Simulation summary

| Formula | Symmetry | System | Functional | Result |
|---|---|---|---|---|
| cubic Au (111) | Im-3m | film 17.8 angstroms in thickness | PBE+SOC | electronic DOS in a window of about ±0.2 eV centered on the Fermi energy 0.318 states/eV per atom |
| orthorhombic Cd2ZnSTe2 | Imm2 | - | PBE+D4 | volume per atom 29.3 Å3/atom |